DFT results

formula  space group  system  functional  remark  result
thermal (plasma-free) ALD of Mo on Mo(110), MoCl4 + CH3OH chemistry  -  doses: 10 Pa for 2 s then 100 Pa for 10 s, with 5 s purges  a mean-field microkinetic model on RPBE//rev-vdW-DF2 (worse than guessing on published processes)  this model missed its lab check; saturation is unsure, as dense layers rebuild the surface; no growth of Mo; that may be false, as this functional puts deposition too far uphill  net per-cycle Mo growth at 100 °C 0.00 atoms/nm²; net per-cycle Mo growth at 200 °C 0.00 atoms/nm²; net per-cycle Mo growth at 300 °C -0.030 atoms/nm²
amorphous HfO2 with 6.7 OH per nm²  -  reaction O-H* + HfCp(NMe2)3 → O-Hf(C5H5)(NMe2)2* + HNMe2 (HfCp(NMe2)3 = (cyclopentadienyl)tris(dimethylamido)hafnium) at a full inhibitor layer of trimethoxy(propyl)silane (bound by Si(nPr)(OMe)3 + H* → SiC5H13O2* + CH4O; 2.5 per nm²), less one molecule per cell,, 1.19 nm² cell  ωB97M-V//r2SCAN+rVV10  not checked against measurements; one patch of a glass that a learned potential made  TS energy relative to separated reactants 0.34 eV; E_a from the adsorbed state 1.52 eV; inhibitor-induced shift in transition-state energy (inhibited minus uninhibited surface, each at its best site) 2.15 eV; reaction energy from the separated reactants to the adsorbed products -0.56 eV; ΔE_rxn (separated reactants → separated products) -0.50 eV
initially unpassivated NiAl(110) with nitrogen adsorbed to an areal density of 1.1 atoms/nm²  -  0.92 nm² supercell  r2SCAN+rVV10  this method missed its lab check on level shifts  work function 4.77 eV; change in surface work function compared with the surface before modification -0.11 eV
amorphous In-Ga-Zn oxide (In:Ga:Zn = 2:2:1)  -  O atom (bonded to 1 In, 1 Ga and 1 Zn; 2.76 Å from the defect) at interstitial H (charge +1; as a hydroxyl; nearest metals Zn at 2.4 Å, Zn at 2.4 Å, In at 2.7 Å, In at 3.4 Å and Ga at 3.5 Å)  r²SCAN  not checked against measurements; a learned potential made the glass; without the cell's charged background, about 0.2 eV higher per unit of positive charge; with the core hole its sign may differ  initial-state O 1s core-level binding energy shift relative to the O average in the defect-free film -0.11 eV; O 1s binding energy shift in the initial-state approximation, relative to the same atom without the defect 0.01 eV
Ge(SiH3)(OH)2–SiH3 + H3O⁺(aq) (Ge–Si acid hydrolysis, SiGe cluster model)  -  3 extra explicit H2O, [etchant] = 1 M, direct route, no adduct  LC-ωPBE-D3(BJ)/SMD//B3LYP-D4  this method missed its lab check; the change with temperature is unreliable; probably too high, as the hydronium must stay beside the bond; ωB97M-V's barriers for Ge and SiGe are far above those from measured etch rates  log10 of the Eyring rate constant per bond (s⁻¹) at 80 °C and 1 M etchant -19.3; log10 of the Eyring rate constant per bond (s⁻¹) at 160 °C and 1 M etchant -15.4
clean W(110) surface  -  reaction Mo(MeCp)(CO)2(NO) → O* + C8H7MoNO2* (Mo(MeCp)(CO)2(NO) = dicarbonyl(methylcyclopentadienyl)(nitrosyl)molybdenum) at a full inhibitor layer of (dimethylamino)trimethylsilane (bound by SiMe3(NMe2) → SiC5H14N* + ½ H2; 2.0 per nm²), less one molecule per cell,, surface cell area 1.48 nm²  optB88-vdW//r2SCAN+rVV10  not checked against measurements  reaction energy from the separated reactants to the adsorbed products -7.49 eV
a-SiO2 with a surface OH coverage of 4.1 per nm²  -  reaction [C4H9O3P]H* + HfCp(NMe2)3 → [C4H9O3P]Hf(C5H5)(NMe2)2* + HNMe2 (HfCp(NMe2)3 = (cyclopentadienyl)tris(dimethylamido)hafnium) at a full inhibitor layer of butylphosphonic acid (bound by BuPO3H2 + OH* → PC4H10O3* + H2O; 3.4 per nm²), 10 Pa gas pressure, 1.45 nm² cell  transition-state theory on rev-vdW-DF2//r2SCAN+rVV10  not checked against measurements; from a constrained structure, not a true saddle; one patch of a glass that a learned potential made; the slab has a lower form; the top may be a constrained point on the way into the layer; with estimated vibrations  Arrhenius activation energy at 250 °C, relative to the adsorbed state 0.60 eV; log k (base 10, k in s⁻¹) for the surface reaction from the adsorbed state at 250 °C 4.4; log10 of the backward rate constant (s⁻¹) at 250 °C -1.3; base-10 logarithm of the reactive sticking coefficient, 250 °C -9.7
PtSi  Pnma, #62  free-standing (010) slab, 0.72 nm thick,, 4 monolayers, 300 K, transport along [100]  RPBE on rescaled r2SCAN geometries  not checked against measurements  ballistic conductance per width G/W at -0.2 eV relative to the Fermi level 4.52 G₀/nm; ballistic conductance per width G/W at -0.1 eV relative to the Fermi level 4.79 G₀/nm; ballistic conductance per width G/W at +0.1 eV relative to the Fermi level 4.31 G₀/nm; ballistic conductance per width G/W at +0.2 eV relative to the Fermi level 3.94 G₀/nm